| Crystal | System | Method | Remark | Gibbs energy rise at 25 °C (between the two points that set ωB97M-V's barrier) [kJ/mol] |
|---|---|---|---|---|
| the aqueous oxidation of the Ge-Si bond of Ge(OH)3-SiH3 (a cluster model of SiGe) by peracetic acid | 3 further explicit waters, etchant at 1 mol/L, multistep oxidation | B3LYP-D4/C-PCM | this method missed its lab check; ωB97M-V's barriers for Ge and SiGe are far above those from measured etch rates | 65.2 |
| H3PO4-mediated Si–O bond scission in the SiO2 model cluster Si(OH)3-OSi(OH)3 in water | plus 3 explicit H2O, etchant conc. 1 M, proceeding associatively | B3LYP-D4/C-PCM | this method missed its lab check | 66.7 |